First-principles data

tetragonal ClI5NbRb2 in I4mm
functional: r²SCAN+rVV10 shifted to the HSE06 gap
long-wavelength refractive index: 2.16
ε_∞: 4.67
optical constant n at 589 nm: 2.54
optical birefringence (λ → ∞): 0.123
birefringence at 589 nm: 0.504
threshold energy for direct absorption of 1 per micrometer: 2.01 eV

Sc8SiTe3 in Pm
functional: r²SCAN
shear modulus μ: 48.0 GPa
elastic modulus: 118 GPa
Poisson's ratio ν: 0.23
density ρ: 4.62 g/cm³
K: 73.6 GPa
universal anisotropy index A^U: 0.25